YScInN3 in P3m1 by GGA-PBE (remark: doubtful) → reciprocal of the direction-averaged inverse hole effective mass 0.418 m0
SiSe2 in Ibam, fixed SiS2 cell by PBE+D3(BJ) → reciprocal of the direction-averaged inverse hole effective mass 1.038 m0
Sr2HfSnO6 in P4/m by PW91 → reciprocal of the direction-averaged inverse hole effective mass 1.129 m0
MoSe2, sheet, +2.4% uniaxial strain in its plane, at right angles to a shortest lattice vector by PW91 → reciprocal of the direction-averaged inverse hole effective mass 0.659 m0